DFT results

| formula | space group | system | functional | remark | result | expt. |
|---|---|---|---|---|---|---|
| Fe2Pd8Al | C2/m, No. 12 | - | PBEsol+SOC | - | density of states within about 0.4 eV of the Fermi level 0.757 states/eV per atom; largest spin moment on one atom 3.171 μB; largest orbital moment on one atom, in size 0.060 μB | - |
| Ga4NP2As | Cm | (010) surface, 7.4 Å film | HSE12 | - | calculated smallest direct gap 2.575 eV | - |
| Ru2CoCuAl2 | P4/mmm, No. 123 | - | hybrid DFT (HSE06) | - | density of states within about 0.2 eV of the Fermi level 0.676 states/eV per atom | - |
| Mg6RhAg | I4/mmm | - | PET-OMat-S (machine-learned potential) | - | lowest optical phonon at the zone centre (negative if imaginary) 73.28 cm⁻¹ | - |
| Hf2ZrRhAu2Al3 (010) | Amm2, No. 38 | film thickness 5.8 Å | DFT (PBEsol) | - | density of states within about 0.2 eV of the Fermi level 0.835 states/eV per atom | - |
| Sn5As4P | I4/mmm | - | DFT (PBEsol) | without LO-TO splitting | highest zone-center phonon 222 cm-1 | - |
| Hf6Te7Se5 | Pm, No. 6 | - | GAM | doubtful: it includes the strain energy of another functional's geometry | energy of mixing from HfSe2 and HfTe2 in the R-3m structure 4.760 meV/atom | - |
| ThCuAsO | P4/nmm, No. 129 | Y incorporated on the Th sublattice (Y_Th), site fraction 1/8 | BEEF-vdW | doubtful: it includes the strain energy of another functional's geometry | substitution energy 0.47 eV | - |
| Hf2Ta2Te3SSe4 | Cm, No. 8 | - | r2SCAN+D3(BJ) | - | formation energy -1.04 eV/atom | - |
| ordered Sb2S0.5Te2.5 | - | 2D slab | DFT (r2SCAN) | doubtful | ionization potential 5.06 eV | - |
| ordered Hg0.5Zn0.5S (11-20) | R3m, No. 160 | film thickness 4.0 Å | DFT (PBEsol) | - | calculated band gap 1.88 eV | - |
| LaUAs2 (110) | P4/mmm, No. 123 | film thickness 8.8 Å | SevenNet-0 (machine-learned potential) | - | surface energy 0.58 J/m2 | - |
| SrMo6PS7 | R-3, No. 148 | distant pair | DFT (PBEsol) | - | density of states within about 0.4 eV of the Fermi level 0.559 states/eV per atom | - |
| GaAl3PSb3 | R3m, No. 160 | - | PET-OMat-S (machine-learned potential) | - | bulk modulus 52 GPa | - |
| Mn3B4 | Immm, No. 71 | - | DFT (LDA) | doubtful: it includes the strain energy of another functional's geometry | formation energy -0.44 eV/atom | formation enthalpy -236.4 kJ/mol (orthorhombic, 298 K) |
| In2Ga2P3As | Amm2, No. 38 | Si incorporated on the In sublattice (Si_In), site fraction 1/8 | DFT (r2SCAN) | - | substitution energy 1.34 eV | - |
| InGa2Al3P6 | R3, No. 146 | - | DFT (LDA) | doubtful: it includes the strain energy of another functional's geometry | formation energy -0.46 eV/atom | - |
| Hf2PtS2TeSe3 | Cm, No. 8 | - | rev-vdW-DF2 | doubtful: the gap is so narrow that the bands may be inverted | electron effective mass 0.88 m_e | - |
| PdNiZnIn | F-43m | (110) surface, 8.7 Å film | GAM | - | surface energy 1.11 J/m2 | - |
| Fe5Ni6Cu (010) | Cmmm, No. 65 | film thickness 10.5 Å | SevenNet-l3i5 (machine-learned potential) | - | surface energy 2.10 J/m2 | - |
| Co2Cu5 | C2/m, No. 12 | - | DFT (PBEsol) | - | magnetic moment 0.43 μB/atom | - |
| magnesium metatitanate (100) | P-1, No. 2 | film thickness 10.0 Å | hybrid DFT (HSE06) | - | calculated smallest direct gap 5.216 eV | bulk MgTiO3 (R-3): band gap 3.7 eV (298 K) |
| CeAl2Ge2 | P-3m1, No. 164 | neutral Al vacancy defect (Vac_Al), 30-atom supercell, elemental reference states | DFT (PBEsol) | - | formation energy 0.75 eV | - |
| Y2ZnSb4 | P-4m2, No. 115 | neutral Zn antisite on the Sb site (Zn_Sb) (site 2 of 3), 28-atom supercell, elemental reference states | DFT (r2SCAN) | doubtful | formation energy 0.56 eV | - |